DFT results

Within DFT-r2SCAN, rhombohedral Mn2Bi3 (space group R-3c) is found to have a plasma frequency of 4.01 eV, a rms Fermi velocity of 5.56 ×10⁵ m/s, a resistivity times mean free path of 18.9 ×10⁻¹⁶ Ω m², a lowest plasma frequency of 3.89 eV, a highest plasma frequency of 4.22 eV and a resistivity times mean free path along best axis of 16.7 ×10⁻¹⁶ Ω m².
PbPaWO6 (space group P-31c) was studied in DFT-HSE06, where its theoretical band gap equals 1.01 eV.
orthorhombic NaZnCo2F8 (space group Cmmm) was studied in r2SCAN+U, where its energy above hull equals 29 meV/atom and its density equals 4.19 g/cm³.
Within DFT-r2SCAN, orthorhombic NaBaNdSi3O9 (space group P212121) is found to have a volume of 13.8 Å³/atom.
orthorhombic GdCmZr2O7 (space group Imma) was studied in r2SCAN shifted to the HSE06 gap, where its refractive index at long wavelengths equals 2.05, its electronic permittivity equals 4.20, its refractive index at 589 nm equals 2.09, its birefringence at long wavelengths equals 0.002, its birefringence at 589 nm equals 0.003 and its Abbe number equals 40.
C15H15Br2Cu2N3O3 (space group P-1) was studied in r2SCAN+rVV10, where its energy above hull equals 257 meV/atom, its cohesive energy equals 4.81 eV/atom and its density equals 2.33 g/cm³.
rhombohedral LaCeN2 (space group R-3m) was studied in DFT-HSE06, where its sizes of the largest moments within atomic spheres (Ce) equals 0.76 μB.
Within r2SCAN + spin-orbit coupling, Li4GaF7 (space group F-43m) is found to have a valence spin splitting of 0.00 meV and a conduction spin splitting of 0.00 meV.
Within DFT-r2SCAN, tetragonal Ti2ReHg (space group P4/mmm) is found to have a mean Bader basin volume (Ti) of 10.2 Å³, a mean Bader basin volume (Re) of 22.6 Å³ and a mean Bader basin volume (Hg) of 24.0 Å³.
Within DFT-r2SCAN, tetragonal Zr21S8 (space group I4/m) is found to have a states at the Fermi level of 0.72 per eV per atom.
AuSH (space group Aem2) was studied in r2SCAN+rVV10, where its field gradient Vzz (H) equals 1.79 ×10²¹ V/m², its field gradient's asymmetry (H) equals 0.03, its quadrupole coupling size (H) equals 0.124 MHz, its highest NQR line (H) equals 0.094 MHz, its field gradient Vzz (S) equals 8.86 ×10²¹ V/m² and its field gradient's asymmetry (S) equals 0.87.
Within r2SCAN+rVV10, monoclinic C8H16Au2N8Ni (space group C2/m) is found to have a mean Bader basin volume (Ni) of 9.1 Å³, a mean Bader basin volume (Au) of 26.2 Å³, a mean Bader basin volume (C) of 9.8 Å³, a mean Bader basin volume (N) of 16.5 Å³ and a mean Bader basin volume (H) of 5.2 Å³.